Computed values

Q: What does PBEsol give for Sc2AlGaSiO8 (space group Cm) (-1% biaxial strain in the (010) plane)?
A: The a-axis length is 11.37 Å, the lattice parameter b is 2.938 Å, the lattice parameter c is 9.567 Å, the mass per unit volume is 4.277 g/cm³, the average nearest-neighbor distance is 1.856 Å and the shortest Sc–neighbor distance in the first coordination shell is 1.936 Å.

Task: estimate the PBE+D3(BJ) result for W2S3Se (space group P-6m2) (P-6m2 order with 20% unlike pairs).
Answer: mass per unit volume 8.350 g/cm³, average nearest-neighbor distance 2.430 Å, a-axis length 3.184 Å and lattice parameter c 24.59 Å

Task: estimate the PBEsol result for SnGe2S3 (space group Cm).
Answer: average nearest-neighbor distance at the 6-coordinate S site 2.765 Å

Task: estimate the PBE result for a 2D sheet of Ga$_{3}$Se$_{2}$S (in-plane ε$_{xx}$ = ε$_{yy}$ = +1.5%).
Answer: strain energy 3.286 meV per atom and mean in-plane 2D stress (positive = tensile) 1.267 N/m